Calculated properties

With GGA-PBE, we obtain for a (100)-oriented HfTi5N6 surface (C2/m) (6.5-Å-thick slab) a work function of 2.94 eV.